Calculated properties

Calculations on Pd on Zn's site in MgZn3Se4 (space group P-43m) (an ordered alloy) with r2SCAN (remark: this charge state isn't settled) yield a palladium Bader net charge at a total defect charge of +1 of 0.37 e.

Calculations on Pd<sub>Ba</sub> in rhombohedral BaTiO<sub>3</sub> with r2SCAN yield a palladium Bader net charge at a total defect charge of +2 of 1.38 e, a palladium Bader net charge at a total defect charge of +1 of 1.13 e, a palladium Bader net charge at a total defect charge of 0 of 0.84 e, a palladium Bader net charge at a total defect charge of -1 of 0.65 e and a palladium Bader net charge at a total defect charge of -2 of 0.29 e.